tetragonal AlZr2Sn [#139]; HSE06 hybrid DFT; E_f: -0.51 eV/atom
Ta2WTi [Fm-3m], on the lattice of Ta2WCu; rMS-RPBEl; D(E) averaged from about 0.2 eV below to about 0.2 eV above EF: 1.335 states/eV per atom; average vF: 5.013 10⁵ m/s
cubic ZrRuIrAl [#216]; r2SCAN+rVV10 (remark: doubtful: the gap is so narrow that the bands may be inverted); directionally averaged hole effective mass (harmonic mean): 0.111 m_0
orthorhombic Cu2GeSTe2 [#44], +3% strain applied along the [001] axis; DFT (PBEsol) (remark: without LO-TO splitting); maximum zone-center phonon frequency (no LO-TO splitting): 296 1/cm
tetragonal TiVNi [#107]; HSE06 hybrid DFT (remark: doubtful: it includes the strain energy of another functional's geometry); E_f: -0.10 eV/atom
rhombohedral SrIrCuZn [#160]; DFT (PBEsol) (remark: doubtful); free-carrier plasma energy in the c direction: 2.655 eV; out-of-plane (c-axis) ρλ product: 40.07 10⁻¹⁶ Ω m²
orthorhombic HfSiC2 [#26]; r2SCAN meta-GGA (remark: doubtful); conduction-band effective mass: 0.75 m_0
tetragonal RbIF [#139]; PET-MAD-S 1.6 (machine-learned potential); lowest q = 0 optical phonon frequency ν_opt (minus sign if imaginary): 39.31 1/cm